DFT results

When HfGeTe (P4/nmm) is calculated with r2SCAN+D4, the theoretical band gap of a free layer is 0.00 eV.